Calculated properties

V_O in a-In-Hf-O (In:Hf = 5:1), mean over sites, Fermi level at the conduction band minimum, against ½O2 by DFT-r2SCAN (remark: a learned potential made the glass; not checked against measurements; some of its traps are shallow in r2SCAN, and may ionise in a larger cell) → defect formation energy, q = 0 3.72 eV
gas-phase formation of CoH(CO)3 and Al(CH2CHCH2)(CH3)2 from Co(CH2CHCH2)(CO)3 and AlH(CH3)2 via ligand exchange by ωB97M-V//ωB97X-D3(BJ) (ωB97X-V for some structures) → Eckart tunnelling correction κ for the highest-energy TS at 100 °C 1, Eckart tunnelling correction κ for the highest-energy TS at 200 °C 1, Eckart tunnelling correction κ for the highest-energy TS at 300 °C 1, Eckart tunnelling correction κ for the highest-energy TS at 400 °C 1
gallium zinc oxide (amorphous, 1 Ga per 1 Zn), O atom (bonded to 2 Ga and 1 Zn at 1.86 to 2.02 Å), defect-free, quenched sample 8 by LAK on r²SCAN geometries (remark: such values missed their lab check; a learned potential made the glass) → electric quadrupole coupling constant C_Q of the O-17 nucleus 4.35 MHz
amorphous In-Ga oxide (In:Ga = 1:2), In atom (bonded to 5 O and 1 H; to 6 O without the defect; 1.97 Å from the defect) at interstitial H (charge -1; as H on metal; nearest metals In at 1.9 Å, In at 2.0 Å, Ga at 3.2 Å, Ga at 3.2 Å and In at 3.5 Å) by LAK on r²SCAN geometries (remark: such values missed their lab check, which had only other elements; a learned potential made the glass; usually not the lowest form at this charge; includes a lasting rearrangement of the glass) → C_Q(¹¹⁵In) -130 MHz
a shorted capacitor of wurtzite Al0.67Sc0.33N (0001) between Ru(0001) electrodes, 8 cation planes thick, ordered alloy with zigzag chains of the rarer cation, hcp Ru strained to fit the film, abrupt single-domain model, with 1/3 N removed for each outermost cation at its top interface, at the top electrode by TASK on r²SCAN+rVV10 geometries (remark: the same calculation in r2SCAN+rVV10 missed its lab check; includes any change in the interface's bonding) → change in electron Schottky barrier height on polarization reversal (P away from minus toward the electrode) 0.53 eV
α-tin monoxide, vacancy-H pair (V_{O}–H_{i}), charge +1, Cs but nearly D2d symmetry by PBEsol at r²SCAN's lattice (remark: the H fills the vacancy) → average distance between the defect H and its 3 neighbouring Sn atoms in a supercell of 72 lattice sites sampled at a single k-point 2.318 Å
lithium fluoride in Fm-3m, in tension along [111], other stresses relaxed by DFT-r2SCAN (remark: past the first instability in r2SCAN) → volume change at 32.5% tensile strain 34.7 %, volume change at 35% tensile strain 38.3 %, volume change at 37.5% tensile strain 42.1 %, volume change at 40% tensile strain 46.1 %, volume change at 42.5% tensile strain 50.1 %, volume change at 45% tensile strain 54.9 %
AlAs (space group F-43m) doped with 3.4×10²⁰ cm⁻³ C occupying 1.56% of the Al sublattice, periodic array of neutral dopants, at the undoped r2SCAN lattice, no spin-orbit coupling by LAK on r²SCAN geometries (remark: not checked against measurements) → calculated minority-spin in-gap impurity band centroid above the valence band edge 1.68 eV, calculated E_min − E_V for the minority-spin impurity band in the band gap 1.39 eV, calculated top of the spin-down (minority) in-gap impurity band, referenced to the valence band top 1.76 eV, occupancy of the minority-spin in-gap impurity band 3 %, percentage carbon character of the dopant-induced in-gap band in the minority spin channel 23 %, proportion of the impurity-induced minority-spin gap states on the carbon atom's nearest neighbours 40 %
NiSi in Pnma, O migration by the interstitial mechanism, in the fastest direction, along [010] by r²SCAN + harmonic transition-state theory (remark: not checked against measurements) → log10 of the diffusion coefficient in m²/s at 100 °C -13.5, log10 of the diffusion coefficient in m²/s at 400 °C -10.5, log10 of the diffusion coefficient in m²/s at 800 °C -9.2, activation energy for diffusion from the Arrhenius slope at 400 °C 0.49 eV, log₁₀[D₀/(m² s⁻¹)] at 400 °C -6.8
nickel monoaluminide in Pm-3m, randomly placed Nb atoms on Al sites, 6.1 per 100 lattice sites, or 12% of the Al sites, begun with parallel moments by DFT-PBEsol → crystallographic density D_x 6.43 g/cm³, volume change relative to the perfect crystal with the same number of lattice sites (uncertainty at least 0.5 percentage points) 3.8 %
gallium zinc oxide (amorphous, 5 Ga per 1 Zn), O atom (bonded to 2 Ga and 1 Zn; 3.58 Å from the defect) at interstitial H (charge +1; as a hydroxyl; nearest metals Ga at 2.4 Å, Ga at 2.4 Å, Ga at 2.8 Å, Zn at 2.9 Å and Ga at 3.0 Å) by LAK on r²SCAN geometries (remark: such values missed their lab check; a learned potential made the glass) → electric quadrupole coupling constant C_Q of the O-17 nucleus 3.98 MHz
oxygen interstitial (O_i) in amorphous In-Ga oxide with In:Ga = 1:1, at a site where it rests at charge 0 as a peroxide ion, with O bonded to In at 2.26 Å, In at 2.31 Å, In at 2.41 Å, and O bonded to In at 2.16 Å, In at 2.30 Å by HSE06 (relaxed in HSE06) (remark: a learned potential made the glass; not checked against measurements, and a related check on crystals missed; one site in one model; a lower form of another sort isn't counted) → correlation energy U -0.93 eV
CH3CCH2N(CH3)CH3(ads) → N(CH3)2(ads) + CH3CCH2(ads) on Ni2Al3(10-11) with Al termination by harmonic transition-state theory on optB88-vdW//rev-vdW-DF2 (remark: the same calculation in rev-vdW-DF2 missed its lab check on barriers) → log10 k_fwd (s⁻¹) at 200 °C 8.3, log10 k_fwd (s⁻¹) at 300 °C 9.5, log10 k_fwd (s⁻¹) at 400 °C 10.3, log10 of the reverse reaction rate per site in s⁻¹ at unit coverages and 300 °C 2.1
clean m-HfO2(001), Cl atom (bonded to Ti, and to 2 Hf of the surface) of intact adsorbed TiCl4, coverage 0.95 per nm² by r²SCAN+rVV10 (remark: the surface is metastable, as it has a lower form; at best metastable, as a reacted form is lower) → d(Cl–Ti) 2.51 Å, minimum Cl–Hf bond distance to the substrate 2.71 Å, Cl-Hf bond length to surface (max) 2.78 Å, height along the surface normal, measured from the adsorbate-free slab's topmost heavy atom 1.1 Å
indium zinc oxide (amorphous, 1 In per 1 Zn), O atom (neighbours Zn at 1.95 Å (which has 4 O), In at 2.07 Å (5 O), In at 2.13 Å (5 O); 3.56 Å from the defect) at an O vacancy (charge 0; the missing O was bonded to 1 In and 3 Zn; nearest metals In at 1.5 Å, Zn at 1.9 Å, Zn at 2.2 Å, Zn at 2.9 Å and Zn at 3.3 Å) by r²SCAN ΔSCF (remark: not checked against measurements; a learned potential made the glass) → O 1s core-level shift (CLS) from the mean O binding energy in the pristine film -0.43 eV
magnesium at the Σ13 (510) symmetric tilt boundary about the [001] axis in fcc aluminum, 0.82 solute atoms per nm² by DFT-PBEsol (remark: the same calculation in r2SCAN missed its lab check) → solute segregation energy from its most stable site in bulk Al to the most favourable segregation site (negative for exothermic segregation) -0.54 eV
OH-terminated α-cristobalite SiO2(101) with 4.9 OH nm⁻² as single silanols, reaction O-SiH(NMe2)(OH)* + H2O → O-SiH(OH)2* + HNMe2 (co-reactant's ligand exchange; following O-H* + SiH(NMe2)3 → O-SiH(NMe2)2* + HNMe2 and then O-SiH(NMe2)2* + H2O → O-SiH(NMe2)(OH)* + HNMe2; the grafted Si is bonded to one O of the surface), 1.63 nm² cell by HSE06-D3(BJ)//r²SCAN+rVV10 (remark: r2SCAN+rVV10 missed its lab check on barriers; a higher saddle may lie on the way; the by-product is still bonded) → transition-state energy relative to the adsorbed products 0.25 eV
(2×1)-reconstructed silicon (100) surface with one bromine atom bonded to each dimer atom, one impact of a neutral 25 eV Cl atom, incident along the normal, on a line that passes 0.93 Å from Br 2.1 Å above the top and 0.70 Å from Si at the top, slab at 0 K, at the moment of the greatest force on the projectile by r²SCAN molecular dynamics (remark: one trajectory, not a mean) → force F exerted on the projectile 48.0 eV/Å, projectile–Br nearest-neighbor distance 1.54 Å, depth of the incident particle beneath the highest host atom (negative when above) -3.11 Å, E_kin of the projectile 10.86 eV
Si(001) with an overlayer of Si3N4, N atom (bonded to 1 H at 1.03 Å and 3 Si at 1.79 to 2.00 Å; bonded to the added H; 0.2 Å into the amorphous Si3N4 from the interface) at interstitial H (charge +1; 0.4 Å into the Si from the interface) in a stack by r²SCAN ΔSCF on HSE06 geometries (remark: atoms' shifts narrowly missed their lab check; one small model of the interface) → N 1s core-level shift (CLS) referenced to the same atom in the defect-free cell 2.27 eV
Al2O3 on GaN(0001), O atom (bonded to 1 H at 0.97 Å and 2 Al at 1.81 to 1.89 Å; bonded to the added H; 3.1 Å into the amorphous Al2O3 from the interface at the Ga face (0001) of GaN) at an O vacancy with added H (charge +3; 2.7 Å into the amorphous Al2O3 from the interface at the Ga face (0001) of GaN) in a stack by PBEsol ΔSCF on HSE06 geometries (remark: atoms' shifts narrowly missed their lab check; one small model of the interface; the glass has partly ordered; includes a wider rearrangement of the stack; atoms move off their sites; the passivant doesn't stay bonded at the defect) → O 1s CLS vs. mean BE inside defect-free a-Al2O3 3.02 eV, O 1s ΔBE (initial-state part, ref. mean BE inside a-Al2O3 without the defect) 2.72 eV, core-hole screening part of the oxygen 1s XPS peak shift from the mean position inside the defect-free amorphous Al2O3 layer 0.30 eV
amorphous In-Ga-Zn oxide (In:Ga:Zn = 2:1:3), Zn atom (neighbours O at 1.99, 2.01 and 2.07 Å; H at 1.66 Å; nearest metal Zn at 2.88 Å; 1.66 Å from the defect) at interstitial H (charge -1; as H on metal; nearest metals Zn at 1.7 Å, Zn at 1.7 Å, Zn at 2.6 Å, Zn at 2.7 Å and Zn at 3.0 Å) by DFT-r2SCAN (remark: not checked against measurements; a learned potential made the glass; usually not the lowest form at this charge; includes a lasting rearrangement of the glass; without the cell's charged background, about 0.2 eV higher per unit of positive charge; with the core hole its sign may differ) → Zn 1s binding energy shift in the initial-state approximation, relative to the Zn mean in the pristine film 0.51 eV, Zn 1s BE shift (initial state only, same atom, defective minus pristine) 0.65 eV
Mo3Al in Pm-3n, randomly placed interstitial O atoms, 12.0 per 100 lattice sites by DFT-PBEsol → crystallographic density D_x 8.42 g/cm³, volume change relative to the perfect crystal with the same number of lattice sites (uncertainty at least 0.5 percentage points) 7.5 %
OH/H-terminated Ge(100)-(2×1) (one of each per dimer, all OH on the same side of the dimer row), C atom (in C8H25HfN4; bonded to 3 H and N; C-N 1.48 Å; one of 4 alike) of reacted Hf(NMe2)4 (turned into C8H26HfN4O (with H2O from the slab, on Ge and O)), coverage 0.78 per nm² by r²SCAN+rVV10 (remark: other products may be lower) → smallest bonded C–H distance 1.09 Å, largest bonded C–H distance 1.10 Å, height along the surface normal, measured from the adsorbate-free slab's topmost heavy atom 1.0 Å
Ti(NH2)Br3 + NH3 → Ti(NH2)2Br2 + HBr (gas-phase protonolysis) by ωB97M-V//ωB97X-D3(BJ) (remark: this method missed its lab check on activation energies; the saddle lies below the separated products) → enthalpy of activation at 298 K (singlet pathway, from separated reactants) 50.6 kJ/mol
bare Nb(110), ordered monolayer of the phosphonic acid C8H19O3P (R-PO(OH)2 → RPO3H* + ½ H2, R = octyl) by optB88-vdW on rev-vdW-DF2 geometries (remark: not checked against measurements; a small difference, which magnifies errors) → incremental reaction energy per added molecule (3.72 → 4.34 nm⁻², negative if exothermic) -3.8 eV, incremental reaction energy per added molecule (4.34 → 5.21 nm⁻², negative if exothermic) -3.4 eV
titanium monosilicide in Pnma, vacancy-mediated migration of Mg, on Si's site, paired with a vacancy of Si, axes b < c < a by DFT-r2SCAN (remark: not checked against measurements; an upper bound; activation energies built on it missed their lab check) → energy barrier for migration parallel to [010] 2.94 eV, upper limit on the migration energy for diffusion in all three dimensions 3.13 eV, highest transition-state energy among the impurity hops, referenced to the ground-state impurity–vacancy complex 2.24 eV
Rh growth on Rh(211) by thermal ALD with sequential exposures to Rh(hexafluoroacetylacetonate)(CO)2 and NH3, doses: 10 Pa for 2 s then 100 Pa for 10 s, with 5 s purges, hfac: hexafluoroacetylacetonate by a mean-field microkinetic model on rev-vdW-DF2 (worse than guessing on published processes) (remark: this model missed its lab check; every site acts as a step edge in the model; the precursor already loosens a ligand as it lands; the model has no sink for the precursor's carbon, so any that stays limits growth; no growth of Rh, with solid C favoured; that may be false, as this functional puts deposition too far uphill) → net Rh gain per ALD cycle at a substrate temperature of 200 °C 0.00 atoms/nm²
Ru(0001), with a quarter layer of O in hcp hollows (2×2), band of the symmetric C-H stretch of CH2 bonded to C and Zn (mixed with the C-H stretch of CH3 bonded to C; one mode per cell) at the reacting site after the step ZnEt2 → ZnEt* + Et*, 1.0 nm² cell by r²SCAN+rVV10 (remark: not checked against measurements; the product may have lower forms) → infrared band strength per cell for out-of-plane polarisation 7.8 km/mol
rupture of the Si–N linkage upon HF2⁻ attack on SiF3–N(SiH3)2 (a molecular model of silicon nitride) in aqueous media, no further explicit waters, etchant at 1 mol/L, associative path by PBE0-D3(BJ)/SMD//B3LYP-D4 (remark: this method missed its lab check; with so few waters the barrier may be far off; ωB97M-V's Si-N barriers are far below those from measured etch rates) → Δ‡G at 25 °C (greatest increase from the reactants or any preceding local minimum) 51.5 kJ/mol, log10 of the reaction rate per bond in 1/s from the Eyring equation at 25 °C with 1 M etchant 3.8
hexagonal La2O3 in P-3m1, F on O's site next to a vacancy of O, charge -2, spin 3/2, on the O site with 6 La at a mean 2.73 Å and the O site with 4 La at a mean 2.39 Å, about Cs symmetry, nucleus: O with 4 La at 2.30 to 2.48 Å, 4.63 Å from the atom with the most spin by DFT-HSE06 (remark: the ground state is unsure) → ¹⁷O HFC principal value A_ii (lowest in magnitude) 0.94 MHz, intermediate-magnitude principal value of the ¹⁷O hyperfine tensor -1.68 MHz, ¹⁷O HFC principal value A_ii (greatest in magnitude) -2.93 MHz, A_iso^core(¹⁷O) 1.46 MHz
vanadium trialuminide in I4/mmm, D022 structure, in shear on (001) along [010], other stresses relaxed by DFT-r2SCAN → strain along the plane normal under 21% shear 3.3 %
Si0.5Ge0.5(100) with Si–OH and Ge–H on every dimer, alternating between the two sides of the row, etch step (*Ge)(*GeH)(*Si)Si(OH) + HCl(g) → (*GeH)(*Si)SiCl(OH) + *GeH (HCl breaking the Si-Ge back bond), at the Si that starts bonded to O at 1.66, Si at 2.36, Ge at 2.39 and Ge at 2.47 Å, whose 2.39 Å bond breaks, 1.22 nm² cell by r²SCAN+rVV10 (remark: one random arrangement of the alloy) → post-reaction outward dipole of the simulation cell minus that of the pre-reaction surface (any gas-phase product excluded) -0.11 e Å